DFT results

the reaction SiF2N(CH3)2* → N(CH3)2* + SiF2* on Si-terminated HfSi(210) (axes b < c < a) by RPBE//rev-vdW-DF2 → barrier height from the adsorbed reactant to the transition state 0.57 eV
an uncharged 180° domain wall in an SnS-type monolayer of Sn2STe (Sn and S above, Sn and Te below), started on a row with a lower metal, two walls per 6 cells by r2SCAN+rVV10 (remark: not checked against measurements; the wall may be at a saddle, and functionals differ widely) → domain-wall energy per unit length (negative when stripes are favoured) 51.08 meV/Å, maximum polar displacement within a domain as a fraction of the single-domain value 0.94